1. MgAl2O4 spinel (Fd-3m), interstitial Ni: DD-RSH-CAM (remark: a lower state may be missing; the carriers may be the host's own; a charge may not be stable; this method missed its lab check) highest thermodynamically stable charge state 4 e
2. alpha-aluminum oxide, Zn–Y complex (Zn_Al–Y_Al), charge 0, spin 1/2, about C1 symmetry, nucleus: Al with 6 O at 1.82 to 1.98 Å, 1.98 Å from the atom with the most spin: HSE06 (remark: the isotropic part lacks core polarization) principal ²⁷Al hyperfine coupling of smallest magnitude -11.9 MHz, intermediate-magnitude principal component of A(²⁷Al) -13.5 MHz, aluminum-27 A-tensor principal value with the largest magnitude -14.2 MHz
3. Ga–O bond cleavage in GaF2(H2O)-OGa(OH)2(H2O) (a cluster model of Ga2O3) by HF together with H3O⁺ in aqueous solution, 3 additional explicit water molecules, 1 M preassociated etchant, incoming ligand binds to the metal first: ωB97M-V/SMD//B3LYP-D4 (remark: this method missed its lab check; includes the metal's uptake of water; the metal may hold too few waters; forms with a further bridge, which can be much lower, were left out) ΔEel(separated reactants → reactant complex) -155.7 kJ/mol, ΔE_elec of TS1 (Ga–F formation, H transfer) vs. separated reactants -132.4 kJ/mol, electronic energy of the 1st intermediate (target bond intact, non-water ligand added to the metal) minus the sum of the electronic energies of the isolated reactants -176.8 kJ/mol, relative electronic energy of TS2 (H transfer, separated reactants as zero) -117.5 kJ/mol, electronic energy of the second reaction intermediate referenced to the free reactants (before bond cleavage, metal bearing a new non-water ligand) -131.4 kJ/mol, third-transition-state electronic energy ΔE measured from the isolated reactants (Ga–O bond scission accompanied by H transfer) -116.7 kJ/mol
4. β-gallium(III) oxide (#12), Ti–Be complex (Ti_Ga–Be_Ga), charge +1, spin 1/2, on the Ga site with 4 O at a mean 1.84 Å and the Ga site with 6 O at a mean 2.00 Å, about Cs symmetry, nucleus: Ti with 6 O at 1.87 to 2.10 Å, part of the defect, 3.51 Å from the atom with the most spin: r²SCAN on HSE06 geometries (remark: not checked against measurements) CQ(⁴⁷Ti) 21.0 MHz